Computed values

| Crystal | Symmetry | Case | Method | Remark | Result |
|---|---|---|---|---|---|
| Sr3Ta2HfO9 | P-3m1 | - | DFT (PBEsol) | - | mean density of states in a window of roughly ±0.4 eV centred on E_F 0.205 states/eV per atom; shear modulus (VRH average) 84.14 GPa; Young's modulus E in the Hill approximation 219.7 GPa; elastic modulus C11 294.4 GPa; elastic modulus C12 121.3 GPa; elastic modulus C13 150.6 GPa |
| Pt3Rh2Al | Cmmm | using the Pt3Cu2Al cell parameters | HISS | - | mean density of states in a window of roughly ±0.4 eV centred on E_F 0.719 states/eV per atom |
| Nb5B6 | Cmmm | uniaxially strained by +1.5% along [010] | DFT-LDA | - | mean density of states in a window of roughly ±0.4 eV centred on E_F 0.303 states/eV per atom |
| HfTi3CN2 | P1 | uniaxially strained by -1.6% along [100] | HSE06 hybrid DFT | - | mean density of states in a window of roughly ±0.4 eV centred on E_F 0.247 states/eV per atom; strain energy per atom 3.205 meV atom⁻¹; applied uniaxial stress (σ > 0 for tension) -5.640 GPa |
| C2H4Sb4 | P21/c | - | r2SCAN meta-GGA | - | mean density of states in a window of roughly ±0.4 eV centred on E_F 0.140 states/eV per atom |
| Nb4SiC3 MAX phase | - | using the Nb4GaC3 cell parameters | DFT (PBEsol) | - | mean density of states in a window of roughly ±0.4 eV centred on E_F 0.462 states/eV per atom |
| RhSn2 | Cmce | uniaxially strained by +2% along [100] | HSE06 hybrid DFT | doubtful: the average over energy may be far from the value at the Fermi level itself, and can even change the other way | mean density of states in a window of roughly ±0.4 eV centred on E_F 0.288 states/eV per atom |
| Sr3Zr2Se7 | I4/mmm | on the lattice of Sr3Ru2Se7 | r2SCAN meta-GGA | - | mean density of states in a window of roughly ±0.4 eV centred on E_F 0.088 states/eV per atom |